Simulation summary

CuCl on copper-covered, Al-terminated θ-CuAl2(001) (Cu coverage 5.5 nm⁻²), 1.46 nm² cell by optB88-vdW//rev-vdW-DF2 (remark: the same calculation in rev-vdW-DF2 missed its lab check on clean surfaces; an adsorbed state may be short-lived; the layer has a lower arrangement that the search missed) -> E_ads (negative if bound) -3.65 eV
the reaction Rh(cod)(Cp)* → Rh(cyclo[CCH2CH2CHCHCH2CH2CH])(Cp)* + H* on Rh(211) precovered with 7.9 O per nm², 1.78 nm² cell, cod: 1,5-cyclooctadiene by optB88-vdW//rev-vdW-DF2 (remark: the same calculation in rev-vdW-DF2 missed its lab check on clean surfaces' barriers; the surface itself rearranges; the layer rearranges into a higher form than its reference, and a lower one may exist; an adsorbate's ring lies on the surface, and has nearly left its metal; the barrier may be too high, as the path starts above the reactants' lowest state) -> activation barrier relative to the adsorbed reactant 0.93 eV